Calculated properties

We ran AM05 on HfFeRhTl (space group F-43m) and found that its enthalpy of formation is -0.15 eV atom⁻¹.

When Al3PAs2 (space group I-4m2) is calculated with LDA, the enthalpy of formation is -0.51 eV atom⁻¹.